compound & case & functional & remark & result \\
\hline
free-standing (001) slab of tetragonal (P42/nmc) HfO2 with 8 cation layers & both surfaces with 2 × (2 F in place of one O) per 25 Å² cell each, indexed to a 3.6 Å × 3.6 Å × 5.2 Å cell & r2SCAN+rVV10 & not checked against measurements; it may have no barrier to the lower form; only metastable & interlayer relaxation between cation layers 1 and 2 relative to the bulk (numbered from the surface, averaged over both faces) 7.5 %; interlayer relaxation between cation layers 2 and 3 relative to the bulk (numbered from the surface, averaged over both faces) -1.1 %; interlayer relaxation between cation layers 3 and 4 relative to the bulk (numbered from the surface, averaged over both faces) -0.7 %; interlayer relaxation between cation layers 4 and 5 relative to the bulk (numbered from the surface, averaged over both faces) -0.5 % \\
H at an interstitial site in amorphous In-Sn oxide (In:Sn = 9:1 at. ratio) & simulation cell of 153 atoms, sample ID 4 & HSE06 & a learned potential made the glass; the activation energy is too high, to judge by measurements on In-Ga-Zn oxides & percolation threshold energy for long-range hopping above the most stable site, charge state +1 1.13 eV \\
amorphous Al2O3 with 7.2 OH groups/nm² & C atom (in a molecule with no bond to the surface; bonded to 2 H and 2 C; one of 2 alike) of intact adsorbed tricarbonyl(1,3-cyclohexadiene)ruthenium, adsorbed at a surface density of 0.90 × 10¹⁴ per cm² & PBEsol ΔSCF on r2SCAN+rVV10 geometries & its lab check passed, but had no case like this; one small patch, and a learned potential made the glass; the surface is metastable, as it has a lower form & BE(C 1s) relative to E_vac of the surface prior to adsorption (single-line experimental calibration) 289.95 eV \\
Si0.5Ge0.5(100) with Si–OH and Ge–H on every dimer, alternating between the two sides of the row & etch step (*Ge)(*GeH)(*Si)Si(OH) + HCl(g) → (*Ge)(*Si)SiCl(OH) + *GeH2 (HCl breaking the Si-Ge dimer bond), initial coordination shell of Si: O at 1.66 Å, Si at 2.36 Å, two Ge at 2.40 and 2.46 Å, rupture of the 2.46 Å bond, supercell area 1.22 nm² & r2SCAN+rVV10 & one random arrangement of the alloy & change in zero-point energy upon adsorption, before reaction 0.06 eV; zero-point term in the energy of reaction, referenced to the separated reactants 0.07 eV \\
cubic BN (F-43m) with a 6.25% S fraction on the N sublattice (5.3×10²¹ cm⁻³) & periodic dopants in charge state q = 0, undoped lattice parameters from r2SCAN, w/o SOC & r²SCAN & not checked against measurements & doped-to-undoped band velocity ratio at the Fermi surface, corrected for supercell band folding 0.94; spectral weight retained by the unfolded band at EF 91 %; S band character at EF 13 %; projected weight of the undoped band on the atom to be replaced, at the Fermi surface 2.2 % \\
beta-Si3N4 (0001) surface, 6.0 NH2/nm² + 6.0 NH/nm² & reaction N-H* + HfI4 → N-HfI3* + HI (first ligand exchange), surface supercell of 1.50 nm² & rev-vdW-DF2//r2SCAN+rVV10 & not checked against measurements & adsorption energy before reaction (negative if bound) -0.98 eV \\
C2H4/Rh(100) adsorption system & - & RPBE//rev-vdW-DF2 & the same calculation in rev-vdW-DF2 missed its lab check & adsorbate binding energy (negative = attractive) -0.66 eV; formation energy ΔEf with respect to gaseous CH4 and H2 1.76 eV \\
hydroxyl-terminated wurtzite ZnO(0001) with bridging OH at a surface density of 5.6 nm⁻² & surface O atom (bonded to Zn, and to Hf of the adsorbate; accepting an H bond from O; 0.6 Å above the adsorbate-free surface's top heavy atom) beside intact adsorbed HfCl4, adsorbed at a surface density of 0.92 × 10¹⁴ per cm² & r2SCAN ΔSCF on r2SCAN+rVV10 geometries & its lab check passed, but had no case like this; the slab has an unscreened polarization field; the slab's own field lowers the top's lines by roughly 0.2 eV against the substrate's; a bond of the surface opens & BE(O 1s) relative to E_vac of the surface prior to adsorption (single-line experimental calibration) 533.37 eV; O 1s CLS relative to the substrate component 0.09 eV; O 1s core-level shift excluding final-state screening, relative to the same line of the substrate -0.17 eV \\